DFT results

Al5Co2 [P63/mmc, No. 194], Rh_Co defect (6-fold site), 1 in 8
functional: vdW-DF
remark: doubtful: the average over energy may be far from the value at the Fermi level itself, and can even change the other way
density of states within about 0.4 eV of the Fermi energy: 0.266 states/eV per atom

Sn8As6SeS [Immm, No. 71]
functional: optB88-vdW
density of states within about 0.4 eV of the Fermi energy: 0.443 states/eV per atom

2H-NbS2 [P63/mmc], Ru substituting for Nb, 1 in 8
functional: LDA
density of states within about 0.4 eV of the Fermi energy: 0.459 states/eV per atom

La2IrAu3Ga4 [C222], Pt substituting for Au (5-fold site), 1 in 9
functional: BEEF-vdW
density of states within about 0.4 eV of the Fermi energy: 0.586 states/eV per atom

PtZr2HfTe8 [P3m1, No. 156], V_Te (q = 0) defect (site 3 of 8), 36-atom cell
functional: rVV10
density of states within about 0.4 eV of the Fermi energy: 0.440 states/eV per atom

Ti3Sn [Pm-3m], Ga substituting for Ti, 1 in 24
functional: PBEsol
density of states within about 0.4 eV of the Fermi energy: 1.354 states/eV per atom

ordered ZrSb0.5P0.5 [P63/mmc, No. 194], Sc_Zr defect, 1 in 16
functional: PBEsol
density of states within about 0.4 eV of the Fermi energy: 0.377 states/eV per atom

Ir4La8Ba [P-1, No. 2]
functional: HSE06
density of states within about 0.4 eV of the Fermi energy: 0.719 states/eV per atom

Ge9S9AsSe8, sheet, close pair
functional: HSE06
density of states within about 0.4 eV of the Fermi energy: 0.001 states/eV per atom

D022 Al3V, Co_V defect, 1 in 9
functional: HISS
density of states within about 0.4 eV of the Fermi energy: 0.125 states/eV per atom

In3Au4MgSr2 [C222, No. 21], Cd_Au defect (site 1 of 3), 1 in 12
functional: mBEEF
density of states within about 0.4 eV of the Fermi energy: 0.459 states/eV per atom

LaIrSn [P31m], Zn substituting for Sn, 1 in 9
functional: PBEsol
density of states within about 0.4 eV of the Fermi energy: 0.613 states/eV per atom

fluorite-type Al2Pt
functional: r²SCAN+SOC
density of states within about 0.4 eV of the Fermi energy: 0.379 states/eV per atom

Hf3Ag2 [I4/mmm]
functional: HSE06
density of states within about 0.4 eV of the Fermi energy: 0.712 states/eV per atom

Y8C3NS4 [R-3m, No. 166], Y_i (q = 0) defect, 32-atom cell
functional: PBEsol
density of states within about 0.4 eV of the Fermi energy: 0.232 states/eV per atom

Cu3Ni [Pm-3m, No. 221]
functional: BEEF-vdW
density of states within about 0.4 eV of the Fermi energy: 0.666 states/eV per atom

CoY3 [Pnma, No. 62]
functional: HSE06
density of states within about 0.4 eV of the Fermi energy: 0.824 states/eV per atom

ordered Mo0.5W1.5S3 [Pm, No. 6]
functional: PBEsol
density of states within about 0.4 eV of the Fermi energy: 0.372 states/eV per atom
ΔH_mix relative to Mo2S3 (P21/m) and W2S3 (P21/m): -7.941 meV/atom

Al3TaLaSr3O12 [Amm2, No. 38], Sn_Al defect (site 2 of 2), 1 in 6
functional: PBEsol
density of states within about 0.4 eV of the Fermi energy: 0.344 states/eV per atom

Zr6IrTeSe [P-62c]
functional: LDA
density of states within about 0.4 eV of the Fermi energy: 0.732 states/eV per atom

SrRh6GeAs3 [P-6m2]
functional: r2SCAN
density of states within about 0.4 eV of the Fermi energy: 0.447 states/eV per atom

Zr3Mn8Ga [P3m1]
functional: r2SCAN
density of states within about 0.4 eV of the Fermi energy: 0.910 states/eV per atom
spin polarisation near the Fermi level: 9.29 %

W6Ta5Hf [C2/m, No. 12], V_Ta (q = 0) defect (site 2 of 3), 24-atom cell
functional: r²SCAN+SOC
density of states within about 0.4 eV of the Fermi energy: 0.917 states/eV per atom

GaPd6Zr [P4/mmm, No. 123], V_Pd (q = 0) defect (next to 8 Pd and 4 Zr), 32-atom cell
functional: r2SCAN
density of states within about 0.4 eV of the Fermi energy: 0.368 states/eV per atom